Simulation summary

r²SCAN on a learned potential's paths predicts that O migration by the vacancy mechanism in Cd2OS in I-42d (charge: -2, path: the easiest) has a migration energy of 1.52 eV. RPA+ on HSE06's orbitals predicts that migration of the Zr interstitial in diamond-cubic Si (q = +1, unpaired electrons: 3) (remark: If the spin changes on the way, to 1 unpaired electrons, the barrier in r2SCAN could be as low as 2.15 eV; If the spin changes on the way, to 1 unpaired electrons, the barrier in HSE06 could be as low as 2.20 eV; HSE06's own value at that k-point differs by 0.31 eV from that with the cell's usual sampling, so the defect's levels disperse or its state differs; The program warned of gap_may_close) has a migration barrier in all three dimensions of 2.66 eV. r2SCAN gives migration of the Ti interstitial in rutile SnO₂ (q = +3, unpaired electrons: 1) (remark: At the lowest form or the saddle a carrier is only weakly bound, and spreads over much of the supercell; this method missed its lab check) a [0 0 1] migration barrier of 0.62 eV. r²SCAN on a learned potential's paths predicts that Fe migration by the vacancy mechanism in C15 HfFe2 in Fd-3m (path: the easiest) has a migration energy of 1.32 eV. RPA+ on HSE06's orbitals predicts that Mg migration by the vacancy mechanism in ZrO2 (monoclinic, on Zr's site, paired with a vacancy of Zr, charge -6) (remark: The guest and the vacancy have formal charges of one sign, so they may repel, and be kept together only by the definition; this method missed its lab check) has a [0 0 1] migration barrier of 1.97 eV. r2SCAN gives migration of the Zr interstitial in zinc-blende InP (q = +4) a migration barrier in all three dimensions of 2.38 eV. HSE06 gives migration of the Ar interstitial in orthorhombic YF₃ (q = 0) (remark: In r2SCAN another form that isn't compact lies up to 0.2 eV below the one that the barrier counts from) a [0 1 0] migration barrier of 0.31 eV. r2SCAN gives migration of the Co interstitial in 3C-SiC (q = 0, unpaired electrons: 1) an energy barrier for three-dimensional migration of 2.58 eV.